Calculated properties

According to r2SCAN, SrGeF [R-3m] has a calculated VBM–CBM gap of 0.71 eV.
At the SevenNet-0 (machine-learned potential) level, Sn$_{2}$ZnMgAs$_{4}$ [Ama2] shows a Hill-averaged shear modulus G$_{H}$ of 14.04 GPa, an isotropic Young's modulus in the Voigt–Reuss–Hill (VRH) scheme of 38.11 GPa, a highest Γ-point phonon frequency of the simulation cell of 284.3 cm-1, an energy relative to the ordered I$\bar{4}$ structure of 20.03 meV per atom, a Poisson's ratio ν$_{H}$ in the Hill approximation of 0.358 and a polycrystalline longitudinal sound velocity of 3.664 km s⁻¹.